the gas-phase dissociative ionization e⁻ + GaMe2(nPr) → GaMe(nPr) + CH3⁺ + 2 e⁻; PBE0-D3(BJ)//ωB97X-D3(BJ) (remark: not checked against measurements); thermochemical threshold energy at 0 K 13.12 eV